Simulation summary

Hg1 I5 Rb3 (I4/mcm, #140) by HSEsol => magnetization M 0.00 μB per atom
Hf1 Sn2 (P6_222, #180) by r²SCAN => ρ 10.34 g/cm^3, energy relative to competing phases -2 meV atom⁻¹, energy of cohesion 4.56 eV atom⁻¹, N(EF) 0.38 per eV per atom
SrNi4Sn2 (I4/mcm) by PBEsol => V/N 16.6 Å3/atom
As1 Ba4 Br5 (Immm, #71) by r2SCAN+rVV10 => formation energy -2.24 eV atom⁻¹